DFT results

According to HISS, an N vacancy plus O close to the interface between Al₂O₃ and the (0001) face of Al₀.₂₅Ga₀.₇₅N (interface 1 (Al₂O₃ on Ga-polar Al₀.₂₅Ga₀.₇₅N(0001)), 1.5 Å into the Al₀.₂₅Ga₀.₇₅N) (remark: one site in one model; the defect moves or rebonds away from this site; a lower state of another sort isn't counted; not checked against measurements) has an oxygen binding energy referenced to the free atom (Fermi energy at the Al₀.₂₅Ga₀.₇₅N valence-band maximum, positive if favourable) of 3.28 eV.

According to DFT-r2SCAN, a Si dangling bond (backed by two O and one Si) with added O near the interface of SiO2 on Si(001) (model 2) (0.9 Å into the amorphous SiO2 from interface 1) (remark: one site in one model; the defect moves or rebonds away from this site; the site was built around H, so may be tight; a lower structure may be missing; the passivant also bonds to other atoms; not checked against measurements) has a binding energy of O relative to a free O atom (positive if bound), charge state +1 before and after binding of 5.63 eV, a binding energy referenced to a single O atom in vacuum (p-type limit with E_F at the Si VBM, positive for exothermic binding) of 5.63 eV, a binding energy E_b with respect to a free O atom (E_F at Si mid-gap, E_b > 0 if bound) of 5.78 eV and an oxygen binding energy referenced to the free atom for a Fermi level at the silicon conduction band edge (positive when bound) of 6.21 eV.